Simulation summary

- germanium [Fd-3m, cubic], primary knock-on germanium atom, [-1 -0.52 -0.09] recoil in a 144-atom cell at 0 K, 4-fold Ge coordination, launched 43° from the vector to a bonded neighbour, initial line of flight passing 1.2 Å from the Ge atom 3.8 Å ahead: r2SCAN molecular dynamics (remark: not checked against measurements) stored energy of the relaxed damage for a recoil energy of 17.2 eV 6.12 eV
- the reaction Ni(CH2CHCH)(Cp)* → Ni(Cp)* + CH2CHCH* on Al/Ni-terminated NiAl(110): r2SCAN+rVV10//rev-vdW-DF2 (remark: this method puts whole depositions too far uphill) reaction energy at infinite separation of the adsorbed species -0.28 eV
- the gas-phase dissociative electron attachment e⁻ + SnH3Et → SnH2Et + H⁻: PBE0-D3(BJ)//ωB97X-D3(BJ) (remark: not checked against measurements) E_th (thermochemical, 0 K) 2.51 eV
- a-InGaZnO4 (low density, 5.24 g/cc), Zn atom (bonded to 4 O; 3.44 Å from the defect) at interstitial H (charge -1; as H on metal; nearest metals Zn at 1.6 Å, Zn at 1.7 Å, In at 3.3 Å, Zn at 3.4 Å and Zn at 3.4 Å): r2SCAN meta-GGA (remark: not checked against measurements; a learned potential made the glass; usually not the lowest form at this charge; without the cell's charged background, about 0.2 eV higher per unit of positive charge; with the core hole its sign may differ) initial-state contribution to the Zn 1s binding energy shift from the average over Zn atoms in the defect-free film 0.05 eV, change in the atom's initial-state Zn 1s binding energy on introducing the defect -0.05 eV
- cubic indium(III) oxide, Y on the In site, charge +1, spin 1/2, on the In site with 6 O at a mean 2.19 Å, about C2 symmetry, nucleus: In with 6 O at 2.15 to 2.18 Å, 2.15 Å from the atom with the most spin: r2SCAN on HSE06 geometries (remark: the isotropic part lacks core polarization) indium-115 isotropic HFC constant -195 MHz, anisotropic ¹¹⁵In hyperfine interaction constant b (A∥ = a + 2b) -4.94 MHz
- SrPtGe [P2_13, cubic], r2SCAN-relaxed structure: r2SCAN + Boltzmann transport with a constant mean free path (remark: this method missed its lab check) weak-field ordinary Hall coefficient at 295 K 11.2 ×10⁻¹⁰ m³/C
- gas-phase reaction Ge(OiPr)4 → GeH(OiPr)3 + Me2CO: ωB97M-V//PBE0-D3(BJ) (remark: not checked against measurements) one-step activation enthalpy at 298 K 241.0 kJ/mol, one-step free-energy barrier, ΔG‡, at T = 298 K and p = 1 bar 243 kJ/mol, one-step free-energy barrier, ΔG‡, at T = 500 K and p = 1 bar 243 kJ/mol, one-step free-energy barrier, ΔG‡, at T = 700 K and p = 1 bar 243 kJ/mol
- CH on S's site in free-standing monolayer 2H-MoS2: rev-vdW-DF2 (remark: a carrier spreads over the cell; not checked against measurements) formation energy when neutral (from graphite, H2 gas and α-S) 2.71 eV
- fluorinated β-Ga2O3(010) with 11.6 F/nm², reaction GaI3* → Ga vacancy + GaI3(g) at a top Ga atom (originally bonded to 3 F and 2 O), lateral cell area of 1.37 nm²: ωB97M-V//r2SCAN+rVV10 (remark: not checked against measurements; a state may be metastable; the surface is metastable, as it has a lower form) E_des of the etch product 3.58 eV
- a shorted capacitor of polar (Pca21) Hf0.5Zr0.5O2 (001) on W(110) and under Mo(110), 8 cation planes thick, ordered alloy, bcc W and bcc Mo strained to fit the film, abrupt single-domain model, polarization counted from cubic fluorite, polarized away from the top interface: TASK on r2SCAN+rVV10 geometries (remark: the same calculation in HSE06 missed its lab check; sensitive to the k-mesh) φ_Bn at the interface where P points from the electrode into the film 2.00 eV, n-type Schottky barrier with polarisation pointing towards the interface 2.24 eV, hole Schottky barrier height with polarization pointing away from the interface 3.35 eV, p-type SBH (polarization into the interface) 3.10 eV
- surface reaction Ir(cyclo[CH2CHCHCHCHCH])_ads → Ir_ads + cyclo[CH2CHCHCHCHCH]_ads on Ir(111): harmonic transition-state theory on r2SCAN+rVV10//rev-vdW-DF2 (remark: the same calculation in rev-vdW-DF2 missed its lab check on barriers) log10(k_f/s⁻¹) at 200 °C 5.2, log10(k_f/s⁻¹) at 300 °C 6.2, log10(k_f/s⁻¹) at 400 °C 6.9, log10(k_rev/s⁻¹) at 300 °C, per site at unit coverages 7.2
- O vacancy with added H near the amorphous Al2O3/amorphous InGaZn4O7 interface, 6.4 Å from interface 1 on the amorphous InGaZn4O7 side: HISS (remark: one site in one model; a metastable level in HSE06; the passivant doesn't stay bonded at the defect; includes a wider rearrangement of the stack; the same calculation in HSE06 missed its lab check) E_t − E_v (+2/+1), a-InGaZn4O7 2.10 eV
- wurtzite Al0.75Sc0.25N co-doped with Zn (2.08% of cation sites) and Zr (2.08% of cation sites), cell and ions relaxed to zero stress, one Al34Sc12ZrZnN48 SQS cell, single ferroelectric domain: DFT-LDA (remark: the same calculation in r2SCAN+rVV10 missed its lab check) piezoelectric strain coefficient d33 19.8 pm/V, piezoelectric strain coefficient d31 -7.4 pm/V, piezoelectric strain coefficient d15 -3.1 pm/V, clamped-film piezoelectric coefficient d33,f along c 10.94 pm/V
- an isolated pair of neutral Mn and Ni atoms, lowest electronic state found: scalar-relativistic r2SCAN ΔE from the lowest to the next-lowest electronic configuration found at R = 0.25 Å 0.72 eV, ΔE from the lowest to the next-lowest electronic configuration found at R = 0.45 Å 0.67 eV, ΔE from the lowest to the next-lowest electronic configuration found at R = 0.6 Å 0.58 eV, ΔE from the lowest to the next-lowest electronic configuration found at R = 0.7 Å 0.78 eV, ΔE from the lowest to the next-lowest electronic configuration found at R = 0.8 Å 0.31 eV, ΔE from the lowest to the next-lowest electronic configuration found at R = 0.9 Å 0.28 eV
- 4H-silicon carbide, W at an interstitial site, net magnetization 1 μB (q = +1), 0 μB (q = 0): r2SCAN meta-GGA (remark: this method missed its lab check) (+/0) CTL above the VBM 1.57 eV, (+/0) CTL below the CBM 1.04 eV
- p(2×1)-O/Mo(110) (0.5 ML, threefold hollow), C atom (bonded to 2 H and 2 C; 1.7 Å above the adsorbate-free surface's top heavy atom) of intact adsorbed 3-hexyne, adsorbate coverage of 0.89 per nm²: PBEsol ΔSCF on r2SCAN+rVV10 geometries (remark: not checked against measurements; a bond of the surface opens) core-level C 1s binding-energy shift (relative to C bonded to 2 H and 2 C in gaseous hexyne, after adding the adsorbate-free surface's work function) -1.59 eV